Simulation summary

interstitial N atom in the subsurface layers of the Co/Si-terminated CoSi(100) slab, the most weakly bound atom of an adsorbed layer of 5.1 N atoms/nm² (4 per cell), with the others left on the surface, most stable site up to 2.15 Å deep
functional: r2SCAN+rVV10 on rescaled rev-vdW-DF2 geometries
remark: the same calculation in rev-vdW-DF2 missed its lab check on pure metals; the slab may have a lower magnetic state; magnetic, but relaxed without spin; reference state: metastable, as a structure with two adatoms bonded lies lower
energy with respect to surface-adsorbed N: 0.53 eV

interstitial nitrogen just below the aluminum-terminated (100) surface of NiAl, 1.5 N atoms/nm², most stable site up to 2.15 Å deep
functional: rev-vdW-DF2
remark: this method missed its lab check on pure metals
energy with respect to surface-adsorbed N: 1.95 eV

subsurface interstitial N in the ferromagnetic Co(0001) slab, the most weakly bound atom of an adsorbed layer of 4.2 N atoms/nm² (2 per cell), with the others left on the surface, most stable site up to 2.15 Å deep
functional: RPBE on rescaled rev-vdW-DF2 geometries
remark: the same calculation in rev-vdW-DF2 missed its lab check on pure metals
energy with respect to surface-adsorbed N: 0.96 eV

subsurface interstitial N under the Mo(100) surface, the most weakly bound atom of an adsorbed layer of 10.1 N atoms/nm² (8 per cell), with the others left on the surface, most stable site up to 2.15 Å deep
functional: BEEF-vdW on rescaled rev-vdW-DF2 geometries
remark: the same calculation in rev-vdW-DF2 missed its lab check on pure metals
energy with respect to surface-adsorbed N: 1.43 eV

subsurface interstitial N under the Al-terminated Al3Ta(110) surface, the most weakly bound atom of an adsorbed layer of 4.3 N atoms/nm² (3 per cell), with the others left on the surface, most stable site up to 2.15 Å deep
functional: RPBE on rescaled rev-vdW-DF2 geometries
remark: the same calculation in rev-vdW-DF2 missed its lab check on pure metals
energy with respect to surface-adsorbed N: 0.13 eV